Simulation summary

## YCu4Zn (P-6m2)
DFT (r2SCAN) results
density ρ: 7.57 g/cm3
decomposition energy (negative if stable): 24 meV/atom
cohesion energy: 3.75 eV per atom
Fermi-level density of states: 0.56 per eV per atom

## orthorhombic AgInS4Sn (No. 74)
hybrid DFT (HSE06) results
theoretical lowest direct bandgap: 1.58 eV

## rhombohedral Cl2GeLa2 (No. 166)
hybrid DFT (HSE06) results
theoretical lowest direct bandgap: 0.89 eV

## monoclinic Na2Ni3O6 (No. 12)
r2SCAN+U results
bulk modulus B0: 112 GPa